DFT results

Compound; Space group; Case; Functional; Remark; Result
(1 3 1)-oriented LaCu4Al surface; Cmmm; -; r2SCAN; -; WF 3.49 eV
(1 0 0)-oriented SiB4CP4 surface; Cm; -; r2SCAN+rVV10; -; surface energy 2.55 J m-2
ScAg5; P-62m; -; r2SCAN; -; formation energy -0.10 eV atom⁻¹
AlTi15O32; C2; -; r2SCAN+U; -; formation energy with respect to competing phases 30 meV atom⁻¹
Nd2NiSn; Cmcm; (170) surface, no spin; PBEsol; -; surface energy 0.96 J m-2
Sr2BiI; C2/c; -; r2SCAN+rVV10; -; "volumetric mass density 5.33 g/cm3; formation energy with respect to competing phases -11 meV atom⁻¹; cohesive energy per atom 3.46 eV atom⁻¹"
TbInSe2; R-3m; -; r2SCAN; 4f moments left out; magnetization M 0.00 μB per atom
(0 3 -1)-oriented SrLa8Zr7N16 surface; P-1; -; r2SCAN; -; WF 1.57 eV